Simulation summary

With r²SCAN+rVV10, we obtain for Ni12 Sb3 V1 in No. 123 a density of electronic states g(E) within roughly 0.4 eV on either side of the Fermi level of 0.811 states/eV per atom.

Calculations on Au2 Ge3 In1 Mg3 in No. 8 with HSE06 yield a density of electronic states g(E) within roughly 0.4 eV on either side of the Fermi level of 0.267 states/eV per atom.

With mBEEF, we obtain for neutral molybdenum on the vanadium site (next to 2 S and 4 Se) in Mo1 S3 Se1 V1 in No. 25 (24 atoms/cell) a density of electronic states g(E) within roughly 0.4 eV on either side of the Fermi level of 0.431 states/eV per atom.

Calculations on a neutral Cl-on-Os antisite in a sheet of OsO2Cl2 (20-atom cell) with r²SCAN+SOC (remark: doubtful) yield a density of electronic states g(E) within roughly 0.4 eV on either side of the Fermi level of 0.447 states/eV per atom.

Calculations on nickel substituting for palladium in Mg1 Pd2 Pt5 in No. 12 (substituted fraction x = 1/8) with r2SCAN yield a density of electronic states g(E) within roughly 0.4 eV on either side of the Fermi level of 0.965 states/eV per atom.

Calculations on neutral selenium on the sulfur site in Mo1 Nb1 S1 Se3 in No. 25 (24 atoms/cell) with HISS yield a density of electronic states g(E) within roughly 0.4 eV on either side of the Fermi level of 0.248 states/eV per atom.

With r²SCAN+SOC, we obtain for a neutral Mo vacancy in Ta2W3MoN6 in P3m1 (48-atom cell) a density of electronic states g(E) within roughly 0.4 eV on either side of the Fermi level of 0.452 states/eV per atom.

Calculations on a neutral interstitial oxygen atom in Mn5 Ni6 Pt1 in No. 47 (24 atoms/cell) with BEEF-vdW yield a density of electronic states g(E) within roughly 0.4 eV on either side of the Fermi level of 0.898 states/eV per atom, a spin polarization near the Fermi level of 12.33 %, a M$_{tot}$ per cell of 42.4 μB and a highest spin moment of any atom of 3.398 μB.

Calculations on a neutral N vacancy (site 1 of 3) in ZrNb2N3 in P-6m2 (48-atom cell) with r2SCAN yield a density of electronic states g(E) within roughly 0.4 eV on either side of the Fermi level of 0.322 states/eV per atom.

Calculations on Ba2 Ga1 Si3 in No. 69 with r2SCAN yield a density of electronic states g(E) within roughly 0.4 eV on either side of the Fermi level of 0.453 states/eV per atom.

Calculations on Zn substituting for Mg (next to 2 Ag, 8 Mg and 2 Y) in Mg4YAg in Pmma (1 in 16) with optPBE-vdW yield a density of electronic states g(E) within roughly 0.4 eV on either side of the Fermi level of 0.501 states/eV per atom.

Calculations on Ca2 Rh3 Zn1 in No. 166 with optB88-vdW yield a density of electronic states g(E) within roughly 0.4 eV on either side of the Fermi level of 0.870 states/eV per atom.

Calculations on Ba1 Cd1 Ga2 Zn1 in No. 5 with optB88-vdW yield a density of electronic states g(E) within roughly 0.4 eV on either side of the Fermi level of 0.448 states/eV per atom.

With PBEsol, we obtain for neutral silver on the scandium site in Ag4 Ge2 Sc3 in No. 157 (27 atoms/cell) a density of electronic states g(E) within roughly 0.4 eV on either side of the Fermi level of 0.509 states/eV per atom.

Calculations on Ni1 Sc1 Zn4 in No. 51 with OFR2 yield a density of electronic states g(E) within roughly 0.4 eV on either side of the Fermi level of 0.484 states/eV per atom.

Calculations on S substituting for Bi (4-fold site) in IrBi3O7 in Cmcm (1 in 12) with HSE06 (remark: doubtful: the cell's symmetry or starting geometry may have kept it from a lower structure) yield a density of electronic states g(E) within roughly 0.4 eV on either side of the Fermi level of 0.273 states/eV per atom.

With LDA, we obtain for a neutral gold vacancy defect (site 3 of 3) in Ag6 Au5 Cu1 in No. 71 (36 atoms/cell) a density of electronic states g(E) within roughly 0.4 eV on either side of the Fermi level of 0.271 states/eV per atom.

With r2SCAN, we obtain for manganese substituting for copper in Cu1 Ga1 Ta4 in No. 97 (substituted fraction x = 1/4) a density of electronic states g(E) within roughly 0.4 eV on either side of the Fermi level of 0.722 states/eV per atom.

With MS0, we obtain for a neutral Ti-on-Ca antisite in CaTiIr2Ge in I-4m2 (25-atom cell) a density of electronic states g(E) within roughly 0.4 eV on either side of the Fermi level of 0.630 states/eV per atom.

With r2SCAN, we obtain for a neutral tungsten vacancy defect (8-fold site) in Mn1 V4 W3 in No. 123 (32 atoms/cell) a density of electronic states g(E) within roughly 0.4 eV on either side of the Fermi level of 0.755 states/eV per atom.

Calculations on a neutral Mg-on-Rh antisite (8-fold site) in Mg5Rh6Bi in C2/m (36-atom cell) with HISS yield a density of electronic states g(E) within roughly 0.4 eV on either side of the Fermi level of 0.200 states/eV per atom.

With r²SCAN+SOC, we obtain for Ta9Ni2S6 in P-62m a density of electronic states g(E) within roughly 0.4 eV on either side of the Fermi level of 0.425 states/eV per atom.

With r2SCAN, we obtain for Au2 Y3 Zn3 in No. 63 a density of electronic states g(E) within roughly 0.4 eV on either side of the Fermi level of 0.705 states/eV per atom.

With HSEsol, we obtain for gold substituting for indium in beta-W-type Nb$_3$In (x_Au = 25%) a density of electronic states g(E) within roughly 0.4 eV on either side of the Fermi level of 0.967 states/eV per atom.